Computed values

crystal  symmetry  method  C_abs/V of a small sphere in water (400–700 nm) [μm²/μm³]  C_abs/V of a small sphere in water (700–1350 nm) [μm²/μm³]
Mg5Ir2  P63/mmc  r²SCAN  18  4.9
Zn15Au2Ba2  R-3m  r²SCAN  12  3.1
MgCaSb2  Pnma  r2SCAN+rVV10  11  4.3
TiCuZn  P-62m  r²SCAN  17  4.0
Na4PaO5  I4/m  r²SCAN  12  3.3
SnPdMg6  P4/mmm  r²SCAN  12  3.4
IrNi3Y3  Cmcm  r²SCAN  15  4.3
BaPt2BiSb  P21/m  r2SCAN+rVV10  22  7.1
Au2PuSi2  I4/mmm  r²SCAN  15  5.7
AlCu2La  P63/mmc  r²SCAN  26  4.8
AlGaCu2Sc4  R-3m  r²SCAN  17  7.1
Mo2ScB2  P4/mbm  r²SCAN  9.4  4.1
Al2PtPd8  C2/m  r²SCAN  19  3.9
AlTi  Pmma  r²SCAN  13  5.2
In2Pt3Pd2  C2/m  r²SCAN  20  5.1
GaInAg6Sr2  C2/m  r²SCAN  30  4.4
Sn8CuY4  Pmm2  r²SCAN  15  5.2
Fe6TiGe6  P6/mmm  r²SCAN  11  4.1
LaAsTe  P4/nmm  r2SCAN+rVV10  18  9.2
PtPd6Mg5  Immm  r²SCAN  21  4.8
AuAg3Ca3  R-3  r²SCAN  38  4.2
La2YRh2  P4/mbm  r²SCAN  11  4.2
Ca2AuAl  P21/m  r²SCAN  40  5.0
Sn3CuNb12  Pmmm  r²SCAN  12  4.0
AlGa2Mg3  Ibam  r²SCAN  6.6  3.6
Sn2Zn4Sr3  C2/m  r²SCAN  26  4.6
PdNiSc2C  P4/mmm  r²SCAN  23  6.6
Zn3Cu2Ca3  Cmcm  r²SCAN  28  4.0
YPt3Zn2  P63/mmc  r²SCAN  22  4.8
Rh2CaSrN2  P-4m2  r²SCAN  27  8.1
PdSrGe2  Cmcm  r²SCAN  23  8.6
ScNb5  Cmmm  r²SCAN  15  3.5